DFT results

baddeleyite-type hafnium dioxide, pair made of Ta substituting for Hf and Lu substituting for Hf (Ta_Hf–Lu_Hf), charge +1, spin 1/2, about C1 symmetry, nucleus: O with 3 Hf at 2.06 to 2.16 Å, 2.65 Å from the atom with the most spin / DFT-HSE06 / principal ¹⁷O hyperfine value (smallest in size) 0.17 MHz / principal ¹⁷O hyperfine value (middle in size) 0.31 MHz / principal ¹⁷O hyperfine value (largest in size) -35.9 MHz / core-polarization part of the isotropic ¹⁷O hyperfine coupling 10.1 MHz
argutite (germanium oxide), Au substituting for Ge (Au_Ge), charge -1, spin 1, about D2h symmetry, nucleus: O with 3 Ge at 1.85 to 1.90 Å, 4.39 Å from the atom with the most spin, mean of 2 alike / DFT-HSE06 / principal ¹⁷O hyperfine value (smallest in size) -8.67 MHz / principal ¹⁷O hyperfine value (middle in size) -8.70 MHz / principal ¹⁷O hyperfine value (largest in size) -11.9 MHz / core-polarization part of the isotropic ¹⁷O hyperfine coupling 0.58 MHz
zincite (zinc(II) oxide), Os substituting for Zn (Os_Zn), charge +1, spin 3/2, about Cs symmetry, nucleus: O with 3 Zn at 1.95 to 1.97 Å and 1 Os at 2.25 Å, 2.25 Å from the atom with the most spin / DFT-HSE06 (remark: the ground state is unsure) / principal ¹⁷O hyperfine value (smallest in size) -33.5 MHz / principal ¹⁷O hyperfine value (middle in size) -39.3 MHz / principal ¹⁷O hyperfine value (largest in size) -51.9 MHz / core-polarization part of the isotropic ¹⁷O hyperfine coupling 5.96 MHz
alpha-Al2O3 in R-3c, La on Al's site next to a vacancy of O, charge +1, spin 1/2, about C1 symmetry, nucleus: O with 4 Al at 1.87 to 1.98 Å, 3.3 Å from the atom with the most spin / DFT-HSE06 / principal ¹⁷O hyperfine value (smallest in size) -32.7 MHz / principal ¹⁷O hyperfine value (middle in size) -32.9 MHz / principal ¹⁷O hyperfine value (largest in size) -51.8 MHz / core-polarization part of the isotropic ¹⁷O hyperfine coupling 4.40 MHz
baddeleyite (zirconium oxide), pair made of a missing O atom and Mg substituting for Zr (V_O–Mg_Zr), charge -1, spin 1/2, on the O site with 3 Zr at a mean 2.09 Å, about C1 symmetry, nucleus: O with 4 Zr at 2.12 to 2.27 Å, 4.95 Å from the atom with the most spin / DFT-HSE06 / principal ¹⁷O hyperfine value (smallest in size) -5.28 MHz / principal ¹⁷O hyperfine value (middle in size) -5.43 MHz / principal ¹⁷O hyperfine value (largest in size) -8.73 MHz / core-polarization part of the isotropic ¹⁷O hyperfine coupling 0.54 MHz
ordered Hf0.5Zr0.5O2 in Pc, pair made of W substituting for Hf and Al substituting for Hf (W_Hf–Al_Hf), polar orthorhombic phase, Hf and Zr in alternate (001) planes, charge -1, spin 1, about C1 symmetry, nucleus: O with 1 W at 1.98 Å and 2 Zr at 2.03 to 2.12 Å, 1.98 Å from the atom with the most spin / DFT-HSE06 / principal ¹⁷O hyperfine value (smallest in size) 1.48 MHz / principal ¹⁷O hyperfine value (middle in size) -4.18 MHz / principal ¹⁷O hyperfine value (largest in size) 6.91 MHz / core-polarization part of the isotropic ¹⁷O hyperfine coupling 1.98 MHz
rutile stannic oxide, Au substituting for Sn (Au_Sn), charge 0, spin 1/2, about C2h symmetry, nucleus: O with 1 Au at 2.03 Å and 2 Sn at 2.07 to 2.10 Å, 2.03 Å from the atom with the most spin, mean of 2 alike / DFT-HSE06 / principal ¹⁷O hyperfine value (smallest in size) -10.6 MHz / principal ¹⁷O hyperfine value (middle in size) -11.0 MHz / principal ¹⁷O hyperfine value (largest in size) -27.5 MHz / core-polarization part of the isotropic ¹⁷O hyperfine coupling 4.08 MHz
hafnon (hafnium orthosilicate), Mn substituting for Hf (Mn_Hf), charge 0, spin 3/2, about C2v symmetry, nucleus: O with 1 Si at 1.64 Å, 1 Mn at 2.10 Å and 1 Hf at 2.27 Å, 2.1 Å from the atom with the most spin, mean of 2 alike / DFT-HSE06 / principal ¹⁷O hyperfine value (smallest in size) -1.00 MHz / principal ¹⁷O hyperfine value (middle in size) -6.29 MHz / principal ¹⁷O hyperfine value (largest in size) -6.68 MHz / core-polarization part of the isotropic ¹⁷O hyperfine coupling -0.46 MHz
MgO (magnesia) in Fm-3m, pair made of a missing O atom and Ti substituting for Mg (V_O–Ti_Mg), charge 0, spin 1, about C4v symmetry, nucleus: O with 6 Mg at 2.10 to 2.11 Å, 4.59 Å from the atom with the most spin, mean of 4 alike / DFT-HSE06 / principal ¹⁷O hyperfine value (smallest in size) 2.31 MHz / principal ¹⁷O hyperfine value (middle in size) 2.41 MHz / principal ¹⁷O hyperfine value (largest in size) 2.84 MHz / core-polarization part of the isotropic ¹⁷O hyperfine coupling -0.14 MHz
monoclinic gallia, Cd substituting for Ga (Cd_Ga), charge +1, spin 1, on the Ga site with 6 O at a mean 2.00 Å, about Cs symmetry, nucleus: O with 2 Ga at 1.83 Å and 1 Cd at 2.06 Å, 3.14 Å from the atom with the most spin / DFT-HSE06 / principal ¹⁷O hyperfine value (smallest in size) -9.14 MHz / principal ¹⁷O hyperfine value (middle in size) -9.83 MHz / principal ¹⁷O hyperfine value (largest in size) -48.9 MHz / core-polarization part of the isotropic ¹⁷O hyperfine coupling 10.9 MHz
antiferrodistortive strontium titanium oxide, Tc substituting for Ti (Tc_Ti), charge 0, spin 3/2, about C1 symmetry, nucleus: O with 1 Ti at 1.92 Å, 1 Tc at 1.99 Å and 3 Sr at 2.71 to 2.78 Å, 1.99 Å from the atom with the most spin, mean of 2 alike / DFT-HSE06 (remark: some of the distortion may be the host's own) / principal ¹⁷O hyperfine value (smallest in size) -1.47 MHz / principal ¹⁷O hyperfine value (middle in size) -1.71 MHz / principal ¹⁷O hyperfine value (largest in size) 4.71 MHz / core-polarization part of the isotropic ¹⁷O hyperfine coupling 2.53 MHz
hexagonal lanthanum(III) oxide in P-3m1, Sn substituting for La (Sn_La), charge -2, spin 1/2, about C1 symmetry, nucleus: O with 1 Sn at 2.31 Å and 3 La at 2.31 to 2.45 Å, 2.31 Å from the atom with the most spin, mean of 2 alike / DFT-HSE06 (remark: this charge is never the stable one) / principal ¹⁷O hyperfine value (smallest in size) -10.6 MHz / principal ¹⁷O hyperfine value (middle in size) -11.6 MHz / principal ¹⁷O hyperfine value (largest in size) -40.1 MHz / core-polarization part of the isotropic ¹⁷O hyperfine coupling 7.68 MHz